Computed values

Formula  Symmetry  Functional  ε2^inter(3 eV)  ε2^inter(5 eV)
Mg4In3  Immm  r2SCAN meta-GGA  5.9  1.2